Task: estimate the SevenNet-0 (machine-learned potential) result for orthorhombic RuV₂NbO₈ (space group Cmmm, #65).
Answer: lowest optical phonon frequency at Γ (imaginary shown as negative) 45.86 1/cm